DFT results

With rev-vdW-DF2, we obtain for an ordered monolayer of the phosphonic acid C6H2F5O3P (R-PO(OH)2 → RPO3H* + ½ H2, R = pentafluorophenyl) on clean Cu(111) (1-molecule cell, 2.6 molecules/nm²) (remark: this kind of calculation missed its lab check) a monolayer thickness (from the uncoated surface's top atom to the molecules', not counting H) of 7.1 Å.